PBEsol on r2SCAN geometries predicts that antimony impurity atoms dissolved in orthorhombic TiSi₂ (Fddd) (rich limits set by the pure elements or spontaneous vacancies, ignoring other compounds) (remark: the same calculation in r2SCAN missed its lab check) has an activation energy for Si-vacancy-mediated diffusion at equilibrium under Ti-rich conditions, referenced to the most stable site of 2.44 eV and an equilibrium activation energy for diffusion by the Si vacancy mechanism, relative to its most stable site (Si-rich limit) of 3.45 eV.